Simulation summary

Compound	Case	Method	Remark	Result
aqueous cleavage of the Sb-O bond of Sb(OH)2-OSb(OH)2 (a cluster model of the native oxide of a III-V compound of Sb) by H2O2 (keeping its O-O bond)	3 further explicit waters, etchant at 1 mol/L, associative path	ωB97M-V/SMD//B3LYP-D4	this method missed its lab check	E_el(reactant complex) − E_el(separated reactants) -47.4 kJ/mol; electronic energy of TS1 (Sb–O bond formation and 2 H transfers) relative to the separated reactants 13.8 kJ/mol; relative electronic energy of the adduct intermediate (separated reactants set to zero) -31.2 kJ/mol; electronic energy ΔE of the product complex referenced to the free reactants -26.4 kJ/mol
NH₃-assisted Si-O hydrolysis step in aqueous etching of SiO₂ (modeled by the Si(OSiH₃)(OH)₂-OSiH₃ cluster)	3 further explicit waters, etchant at 1 mol/L, associative path	ωB97M-V/SMD//B3LYP-D4	this method missed its lab check	E_el(reactant complex) − E_el(separated reactants) -57.0 kJ/mol; ΔE_elec of TS1 (Si–O formation, H transfer) vs. separated reactants -16.9 kJ/mol; relative electronic energy of the adduct intermediate (separated reactants set to zero) -51.6 kJ/mol; electronic energy change from the isolated reactants to transition state 2 (Si-O bond dissociation) -16.3 kJ/mol; electronic energy ΔE of the product complex referenced to the free reactants -53.3 kJ/mol
aqueous-phase reaction of HF plus H₃O⁺ with the tin silicate model cluster Sn(OH)₃–OSi(OH)₃ that breaks the Sn–O bond	3 further explicit waters, etchant at 1 mol/L, its parts already together, a path on which the metal first binds the new group	ωB97M-V/SMD//B3LYP-D4	this method missed its lab check; includes the metal's uptake of water; the metal may hold too few waters; forms with a further bridge, which can be much lower, were left out	E_el(reactant complex) − E_el(separated reactants) -141.7 kJ/mol; electronic energy of TS1 (Sn–F bond formation) relative to the isolated reactants -115.9 kJ/mol; electronic energy of INT1 (scissile bond intact, new group other than water bound to the metal) relative to the isolated reactants -180.5 kJ/mol; ΔE(TS2, 2 H transfers) relative to separated reactants -141.5 kJ/mol; electronic energy of the second intermediate (bond intact, new non-water ligand on the metal) relative to separated reactants -152.1 kJ/mol; electronic energy of the third transition state (Sn–O bond breaking) with respect to the separated reactants -115.3 kJ/mol
the aqueous cleavage of the Si-N bond of Si(NH2)3-NHSiH3 (a cluster model of silicon nitride) by HF with HCl	3 further explicit waters, etchant at 1 mol/L, its parts already together, associative path	ωB97M-V/SMD//B3LYP-D4	this method missed its lab check	E_el(reactant complex) − E_el(separated reactants) -114.2 kJ/mol; electronic energy of TS1 (Si–F bond formation) relative to the isolated reactants -101.5 kJ/mol; electronic energy of the first intermediate (adduct) relative to the separated reactants -204.5 kJ/mol; ΔE_el(TS2, Si–O formation) vs. separated reactants -155.9 kJ/mol; electronic energy of the addition intermediate Int2 relative to the separated-reactant asymptote -167.9 kJ/mol; electronic energy change from the separate reactants to transition state 3 (2 hydrogen transfers) -152.8 kJ/mol
In–As bond cleavage in In(OH)₂(H₂O)-AsH₂ (a cluster model of InAs) by HF in aqueous solution	3 further explicit waters, etchant at 1 mol/L, a path on which the metal first binds the new group	ωB97M-V/SMD//B3LYP-D4	this method missed its lab check; includes the metal's uptake of water; the metal may hold too few waters	E_el(reactant complex) − E_el(separated reactants) -101.0 kJ/mol; electronic energy of INT1 (scissile bond intact, new group other than water bound to the metal) relative to the isolated reactants -53.5 kJ/mol; ΔE(TS2, 3 H transfers) relative to separated reactants 16.4 kJ/mol; electronic energy of the second intermediate (bond intact, new non-water ligand on the metal) relative to separated reactants -42.1 kJ/mol; electronic energy of the third transition state (In–As bond breaking) with respect to the separated reactants -22.3 kJ/mol; electronic energy ΔE of the product complex referenced to the free reactants -36.4 kJ/mol
Si-H cleavage by H2O(l) in SiH(SiH₃)₂-H (cluster model for Si)	4 further explicit waters, in pure water, associative path	ωB97M-V/SMD//B3LYP-D4	this method missed its lab check	E_el(reactant complex) − E_el(separated reactants) -21.4 kJ/mol; electronic energy of TS1 (Si–O bond formation and 2 H transfers) relative to the separated reactants 70.6 kJ/mol; relative electronic energy of the adduct intermediate (separated reactants set to zero) 64.7 kJ/mol; electronic energy of the second transition state relative to the separated reactants (Si-H breaks and 2 H transfers) 80.1 kJ/mol; electronic energy ΔE of the product complex referenced to the free reactants -53.0 kJ/mol
aqueous oxidation of the Si-H bond of Si(OSiH3)3-H (a cluster model of silicon's native oxide) by H2O2 with NH3	3 further explicit waters, etchant at 1 mol/L, its parts already together, multistep oxidation	ωB97M-V/SMD//B3LYP-D4	this method missed its lab check	E_el(reactant complex) − E_el(separated reactants) -29.0 kJ/mol; electronic energy of TS1 (Si–O bond formation) relative to the isolated reactants -1.6 kJ/mol; relative electronic energy of the adduct intermediate (separated reactants set to zero) -48.4 kJ/mol; electronic energy of the second transition state relative to the separated reactants (H-O forms, Si-H breaks and O-O breaks) 23.5 kJ/mol; electronic energy ΔE of the product complex referenced to the free reactants -504.6 kJ/mol
Ge–Si bond cleavage in GeH₂(SiH₃)-SiH₃ (a cluster model of SiGe) by HF in aqueous solution	3 further explicit waters, etchant at 1 mol/L, direct path with no adduct	ωB97M-V/SMD//B3LYP-D4	this method missed its lab check	E_el(reactant complex) − E_el(separated reactants) -17.5 kJ/mol; electronic energy of the transition state relative to the separated reactants (Ge-F forms, Ge-O forms, Ge-Si breaks and H transfer) 142.9 kJ/mol; electronic energy ΔE of the product complex referenced to the free reactants -23.3 kJ/mol